First-principles data

formula; space group; system; functional; surface energy σ [J m⁻²]
Na2TeO3; P21/c; (001) surface; r2SCAN; 0.30
titanium tungsten boride (TiWB3); #63; (131) surface plane; r2SCAN; 2.73
titanium vanadium boride (TiVB3); #63; (010) surface plane; r2SCAN; 4.00
Ge2Rb2S5; #15; (100) surface plane; r2SCAN; 0.13
Bi3Cu2Sb3O14; R-3m; (11-20) surface; r2SCAN; 0.92
AlCdSbTe; #160; (11-20) surface plane; r2SCAN; 0.41
NOTi3; #44; (105) surface plane; r2SCAN; 1.82
lanthanum praseodymium gallium oxide (LaPr3Ga4O12); #6; (001) surface plane; r2SCAN; 1.41
Mn2Pd3 intermetallic; #139; (110) surface plane; r2SCAN; 1.67
Ta6Mo5Ir; Immm; (011) surface; r2SCAN; 3.32
double perovskite lanthanum zinc titanate; -; (010) surface plane; r2SCAN; 1.15
barium magnesium disilicate (Ba2MgSi2O7); #15; (021) surface plane; r²SCAN+rVV10; 1.06
KVO2(SeO4)·H2O; P21/c; (10-2) surface; r2SCAN; 0.29
lanthanum niobium oxide (LaNb2O6); #12; (40-3) surface plane; r2SCAN; 0.79
Fe4CoAl; P4/mmm; (001) surface; r2SCAN; 2.04
strontium rhodium boride (SrRh12B6); #166; (11-23) surface plane; r2SCAN; 2.06